With PBEsol, we obtain for Si: silicon with 1 F and 2 Si added, structure b611bf an energy difference ΔE with respect to the starting configuration of -0.43 eV.